First-principles data

Ta7VC4 (Pm) / vdW-DF2 (remark: doubtful: it includes the strain energy of another functional's geometry) / heat of formation: -0.5 eV per atom
trigonal Mo1 S4 Se4 Ti3 (No. 156) / r2SCAN+rVV10 / heat of formation: -1.2 eV per atom
LaSbO4 (I41/a) / SCAN (remark: doubtful: it includes the strain energy of another functional's geometry) / heat of formation: -2.6 eV per atom
tetragonal Ag4 Al1 Cu3 (No. 139) / LDA (remark: doubtful: it includes the strain energy of another functional's geometry) / heat of formation: 0.0 eV per atom